First-principles data

Compound  Symmetry  System  Theory  Atomic volume [Å^3/atom]
Nb3C2  P-3m1  -  DFT-PBEsol  12.8
monoclinic Ga4AlInN4SbP  Cm  -  SOGGA  14.9
tetragonal LaNiSb2  P4/nmm  -  DFT-PBEsol  23.6
HgZnTe2  I-42d  at 3 GPa  DFT-r2SCAN  30.0